Simulation summary

amorphous SiO2 after drying, with exposed, strained Si and a free OH coverage of 1.4 per nm², reaction O-H* + RuO4 → O-RuO3(OH)*, 1.45 nm² periodic slab model / rev-vdW-DF2//r2SCAN+rVV10 (remark: r2SCAN+rVV10 missed its lab check on barriers; one patch of a glass that a learned potential made; the slab has a lower form) / activation barrier from the adsorbed state: 1.37 eV / ETS − E(separated reactants): 0.73 eV
H-Si(110) surface with each top Si atom singly terminated, etch step (*Si)(*SiH)2SiF + HF(g) + H2O(g) → (*SiH)2SiF2 + *SiH + H2O(g) (HF breaking the Si-Si back bond, with H2O as the proton's relay), lateral cell size: 1.25 nm² / rev-vdW-DF2//r2SCAN+rVV10 (remark: r2SCAN+rVV10 missed its lab check on barriers; a higher saddle may lie on the way; the saddle covers only part of the step) / activation energy from the adsorbed state: 1.55 eV / relative TS energy (separated reactants = 0): 0.76 eV / reverse activation energy relative to the adsorbed products: 1.87 eV